Calculated properties

[HSE06-D3(BJ)//r2SCAN+rVV10] Si(110) with a single hydrogen atom chemisorbed on each first-layer silicon atom, etch step (*Si)SiF3 + HF(g) + NH3(g) → *SiH + NH3(g) + SiF4(g) (HF breaking the last Si-Si back bond, with NH3 as the proton's relay; once the site has reacted with 2 HF), 1.25 nm² cell (remark: r2SCAN+rVV10 missed its lab check on barriers; may include the relief of strain in an etched pit): reverse barrier (from the adsorbed products) = 2.50 eV
[RPBE//r2SCAN+rVV10] α-cristobalite SiO2(101) with 4.9 single silanols per nm², reaction O-Hf(NEt2)3* → O-HfH(NEt2)2* + EtN=CHMe (β-hydride elimination; following O-H* + Hf(NEt2)4 → O-Hf(NEt2)3* + HNEt2; the grafted Hf is bonded to one O and one OH of the surface), 1.63 nm² cell (remark: not checked against measurements; other bonds change too): reverse barrier (from the adsorbed products) = 0.26 eV